Calculated properties

Formula, System, Functional, Remark, "Log10 of the equilibrium fractional coverage by the intact molecule, ignoring reactions (400 °C)"
a-SiO2 with a surface OH coverage of 4.1 per nm², "WCl5 adsorbed on a full inhibitor layer of bis(dimethylamino)dimethylsilane (bound by SiMe2(NMe2)2 + H* → SiC4H12N* + C2H7N; 2.1 per nm²), at a gas pressure of 10 Pa, in a 1.45 nm² simulation cell", transition-state theory on rev-vdW-DF2//r2SCAN+rVV10, not checked against measurements; one patch of a glass that a learned potential made; the slab has a lower form; with estimated vibrations, -6.8